DFT results

Formula, Space group, Functional, Bulk modulus [GPa]
In4PAs2Sb, P-42m, DFT-PBEsol, 54